Compound, Space group, System, Method, Volume per atom [Å³ per atom]
TaTi, "Pm-3m, no. 221", -, rev-vdW-DF2, 17.2
Rb2Mg2SbBi, P4mm, -1% uniaxial strain along [001], DFT (PBE), 35.7
HfZrSi2O8, I-4m2, -, SevenNet-l3i5 (machine-learned potential), 11.2
In2PAs, "Pmn21, no. 31", -, PET-OMat-S (machine-learned potential), 28.0